Calculated properties

chlorine-terminated Si(110) surface, reaction Ge2H6(g) + Cl* → GeH3* + GeH3Cl(g) (exchange with a surface group; the two bonds swap partners) at a surface Si atom, 1.25 nm² simulation cell
functional: rev-vdW-DF2//r2SCAN+rVV10
remark: not checked against measurements; includes the strain of a crowded layer
energy of adsorption before reaction, with negative values for bound states: -0.25 eV
reaction energy from separated reactants to separated products: 0.13 eV

amorphous SiO2 surface with a coverage of 4.1 OH/nm², etch step (*O)3SiF + CF2(g) → (*O)2SiF-CF2-*O (CF2 inserting into the Si-O back bond), at a site with one Si that starts bonded to F at 1.56, O at 1.61, O at 1.62 and O at 1.63 Å, whose 1.61 Å bond breaks, 1.45 nm² cell
functional: r2SCAN+rVV10
remark: not checked against measurements; one patch of a glass that a learned potential made; one site of one small amorphous model; the surface is metastable, as it has a lower form
energy change on adsorption of the intact reactant (negative if bound): -0.48 eV
ΔE (separated reactants → product): -0.71 eV
energy of reaction from isolated reactants to product at the most favorable site sampled: -1.88 eV